Computed values

crystal; method; remark; formation energy per atom (ΔEf) [eV atom⁻¹]
amorphous Ga0.15Ge0.27Si0.07Se0.51; r2SCAN+D3; a learned potential made the glass; -0.281
amorphous Ge0.09Si0.18Te0.73; r2SCAN+D3; a learned potential made the glass; 0.039
amorphous Ga0.15Ge0.05Sb0.09S0.71; r2SCAN+D3; a learned potential made the glass; -0.309
amorphous silicon titanium oxynitride (Ti/(Si+Ti) = 0.08, N/(N+O) = 0.26); r2SCAN; a learned potential made the glass; -2.351
amorphous As0.52Te0.48; r2SCAN+D3; a learned potential made the glass; 0.111
amorphous Ge0.19Sb0.05Te0.669Se0.091; r2SCAN+D3; a learned potential made the glass; 0.031
amorphous Si0.58Sr0.23Ta0.19O1.86; r2SCAN; a learned potential made the glass; -3.037
amorphous silicon magnesium scandium oxynitride (Mg/(Si+Mg+Sc) = 0.28, Sc/(Si+Mg+Sc) = 0.22, N/(N+O) = 0.17); r2SCAN; a learned potential made the glass; -2.728
amorphous Al0.67Sc0.24Si0.09O1.55; r2SCAN; a learned potential made the glass; -3.231
amorphous Ga0.1Ge0.05Se0.85; r2SCAN+D3; a learned potential made the glass; -0.111
amorphous Al0.56Y0.34Si0.1O1.55; r2SCAN; a learned potential made the glass; -3.346
amorphous silicon lanthanum oxynitride (La/(Si+La) = 0.23, N/(N+O) = 0.23); r2SCAN; a learned potential made the glass; -2.622
amorphous Si0.52Mg0.43Y0.05O1.55; r2SCAN; a learned potential made the glass; -2.982
amorphous Ge0.07As0.29Te0.64; r2SCAN+D3; a learned potential made the glass; 0.095
amorphous Si0.67Sr0.24Al0.09O1.72; r2SCAN; a learned potential made the glass; -3.041
amorphous Si0.79Sc0.21O1.9; r2SCAN; a learned potential made the glass; -3.045
amorphous silicon aluminum oxynitride (Al/(Si+Al) = 0.45, N/(N+O) = 0.1); r2SCAN; a learned potential made the glass; -2.759
amorphous Ge0.06Si0.08As0.39Se0.47; r2SCAN+D3; a learned potential made the glass; -0.104
amorphous Ge0.31As0.08Se0.61; r2SCAN+D3; a learned potential made the glass; -0.153
amorphous Si53Sr39Ti8 oxide; r2SCAN; a learned potential made the glass; -3.123
amorphous silicon aluminum yttrium oxynitride (Al/(Si+Al+Y) = 0.3, Y/(Si+Al+Y) = 0.23, N/(N+O) = 0.13); r2SCAN; a learned potential made the glass; -2.918
amorphous silicon lanthanum oxynitride (La/(Si+La) = 0.43, N/(N+O) = 0.12); r2SCAN; a learned potential made the glass; -3.047
amorphous Ga15Te73.1S11.9; r2SCAN+D3; a learned potential made the glass; -0.114
amorphous silicon aluminum lanthanum oxynitride (Al/(Si+Al+La) = 0.33, La/(Si+Al+La) = 0.29, N/(N+O) = 0.08); r2SCAN; a learned potential made the glass; -3.082
amorphous silicon lanthanum magnesium oxynitride (La/(Si+La+Mg) = 0.29, Mg/(Si+La+Mg) = 0.15, N/(N+O) = 0.34); r2SCAN; a learned potential made the glass; -2.503
amorphous Si0.09As0.35Te0.414Se0.146; r2SCAN+D3; a learned potential made the glass; 0.026
amorphous Ge0.3Si0.08Te0.465Se0.155; r2SCAN+D3; a learned potential made the glass; -0.031
amorphous silicon aluminum scandium yttrium oxynitride (Al/(Si+Al+Sc+Y) = 0.23, Sc/(Si+Al+Sc+Y) = 0.23, Y/(Si+Al+Sc+Y) = 0.11, N/(N+O) = 0.26); r2SCAN; a learned potential made the glass; -2.707
amorphous Si0.91Mg0.09O1.91; r2SCAN; a learned potential made the glass; -2.875
amorphous As0.27Se0.336S0.394; r2SCAN+D3; a learned potential made the glass; 0.004
amorphous Si0.61Mg0.39O1.61; r2SCAN; a learned potential made the glass; -2.913
amorphous Mg61Si39 oxide; r2SCAN; a learned potential made the glass; -2.927